- wurtzite AlAs in P63mc, Ge substituting for As, 1 in 24: GGA-PBEsol calculated width of the largest electronic gap close to E_F 1.526 eV, calculated energy gap between occupied and unoccupied states 0.000 eV; vs lab value: undoped AlAs (zinc blende, F-43m): band gap = 2.2 eV (300 K)
- AuPd₂Sn₂ in P3m1, Al at the Sn position (Al_{Sn}) (6-fold site), 1 in 12: GGA-PBEsol substitution energy E_sub -0.7 eV